Simulation summary

Formula & Space group & Case & Functional & Remark & Result \\
\hline
LaCoGa6 & #123 & - & N12 & - & density of states within about 0.4 eV of the Fermi level 0.426 states/eV per atom \\
Ge6Si3C & #119 & nitrogen-on-carbon substitution, 1 in 5 & HSE06 hybrid DFT & - & density of states within about 0.4 eV of the Fermi level 0.065 states/eV per atom \\
Cd3SnS4 & #123 & - & GGA-PBEsol & - & density of states within about 0.4 eV of the Fermi level 0.138 states/eV per atom \\
Ca4LaY3Te8 & R-3m & S substituting for Te (next to 3 Ca, 1 La and 2 Y), 1 in 16 & r2SCAN meta-GGA & - & density of states within about 0.4 eV of the Fermi level 0.429 states/eV per atom \\
Ti5Ge3 & #193 & strontium-on-titanium substitution (15-fold site), 1 in 20 & HSE06 hybrid DFT & - & density of states within about 0.4 eV of the Fermi level 0.433 states/eV per atom \\
Zr4Sn & Imma & - & HSE06 hybrid DFT & - & density of states within about 0.4 eV of the Fermi level 0.829 states/eV per atom; shear modulus (Hill average) 45.11 GPa; Young's modulus (Hill average) 118.3 GPa; Poisson's ratio (Hill average) 0.311 \\
Re3P4 & P-1 & - & SOGGA & - & density of states within about 0.4 eV of the Fermi level 0.399 states/eV per atom \\
MoPd6Zn & #123 & neutral molybdenum antisite on the zinc site, 32-atom cell & GGA-PBEsol & - & density of states within about 0.4 eV of the Fermi level 0.802 states/eV per atom \\
MgYAg6 & #12 & lead-on-silver substitution (next to 8 Ag, 3 Mg and 1 Y), 16.7% Pb & HSE06 hybrid DFT & - & density of states within about 0.4 eV of the Fermi level 0.307 states/eV per atom \\
HfNbCrN3 & #12 & - & r2SCAN meta-GGA & not the ground state & density of states within about 0.4 eV of the Fermi level 0.374 states/eV per atom; spin polarisation near the Fermi level 18.97 %; largest spin moment on one atom 2.829 μB \\
Sc4MoAl3 & I4/mmm & Ti substituting for Sc, 12.5% Ti & GGA-PBEsol & doubtful: the average over energy may be far from the value at the Fermi level itself, and can even change the other way & density of states within about 0.4 eV of the Fermi level 0.542 states/eV per atom \\
ZrTiB4 & #191 & niobium-on-titanium substitution, 25% Nb & TASK & - & density of states within about 0.4 eV of the Fermi level 0.145 states/eV per atom \\
Hf2Ta2C3 & #2 & neutral interstitial hafnium, 35-atom cell & HSE06 hybrid DFT & - & density of states within about 0.4 eV of the Fermi level 0.249 states/eV per atom \\
La8RuIrPt2 & #10 & silver-on-platinum substitution, 1 in 8 & GGA-PBEsol & - & density of states within about 0.4 eV of the Fermi level 1.056 states/eV per atom \\
Zr3TaTe8 & #166 & neutral tellurium vacancy (next to 3 Zr), 24-atom cell & r2SCAN+D3(BJ) & - & density of states within about 0.4 eV of the Fermi level 0.528 states/eV per atom \\
W2Ir5Pt & #38 & silver-on-iridium substitution (site 2 of 3), 1 in 20 & GGA-PBEsol & - & density of states within about 0.4 eV of the Fermi level 0.682 states/eV per atom \\
BaYAu2 & #123 & - & MS1 & - & density of states within about 0.4 eV of the Fermi level 0.732 states/eV per atom \\
Pd2AgCuIn & #160 & mercury-on-silver substitution, 1 in 7 & GGA-PBEsol & - & density of states within about 0.4 eV of the Fermi level 0.508 states/eV per atom \\
Au7Ag2 & #162 & - & r2SCAN meta-GGA & - & density of states within about 0.4 eV of the Fermi level 0.264 states/eV per atom \\
Ti3NbAl2N2 & #156 & tin-on-titanium substitution (site 1 of 3), 1 in 12 & GGA-PBEsol & - & density of states within about 0.4 eV of the Fermi level 0.433 states/eV per atom \\
h-TiAl2 & - & silver-on-titanium substitution, 5.56% Ag & r2SCAN meta-GGA & - & density of states within about 0.4 eV of the Fermi level 0.444 states/eV per atom \\
ScIBr & #11 & - & r2SCAN+D3(BJ) & - & density of states within about 0.4 eV of the Fermi level 0.720 states/eV per atom \\
WSeTe & - & gallium-on-tungsten substitution in a sheet, 25% Ga & HISS & - & density of states within about 0.4 eV of the Fermi level 0.157 states/eV per atom \\
Zr2PtGa3 & #194 & neutral zirconium antisite on the platinum site, 36-atom cell & GGA-PBEsol & - & density of states within about 0.4 eV of the Fermi level 0.782 states/eV per atom \\
L21 TiCu2Al & - & ruthenium-on-titanium substitution, 1 in 8 & r2SCAN meta-GGA & - & density of states within about 0.4 eV of the Fermi level 0.487 states/eV per atom \\
LaPtAuAl5 & Imm2 & Sr substituting for La, 1 in 4 & MS0 & - & density of states within about 0.4 eV of the Fermi level 0.285 states/eV per atom \\
Hf4PdGa & #124 & gold-on-palladium substitution, 1 in 4 & r2SCAN meta-GGA & - & density of states within about 0.4 eV of the Fermi level 0.964 states/eV per atom \\
Ti5In11 & #99 & tin-on-indium substitution (site 1 of 7), 1 in 22 & DFT-LDA & - & density of states within about 0.4 eV of the Fermi level 0.622 states/eV per atom \\
Mn3Al2B2 & #65 & neutral aluminum antisite on the manganese site (6-fold site), 35-atom cell & GGA-PBEsol & - & density of states within about 0.4 eV of the Fermi level 0.642 states/eV per atom; spin polarisation near the Fermi level -26.83 %; net spin moment of the cell 7.953 μB; largest spin moment on one atom 1.660 μB \\
Sc4Rh2CoZn & #166 & lanthanum-on-scandium substitution (next to 1 Co, 4 Rh, 6 Sc and 3 Zn), 1 in 16 & r2SCAN meta-GGA & - & density of states within about 0.4 eV of the Fermi level 0.519 states/eV per atom \\
In3Ga3Se8 & #166 & neutral gallium antisite on the selenium site (next to 1 Ga and 3 In), 28-atom cell & optB88-vdW & - & density of states within about 0.4 eV of the Fermi level 0.241 states/eV per atom \\
Ta2Se & P4/nmm & Ru substituting for Ta (13-fold site), 1 in 16 & rMS-RPBEl & - & density of states within about 0.4 eV of the Fermi level 0.548 states/eV per atom \\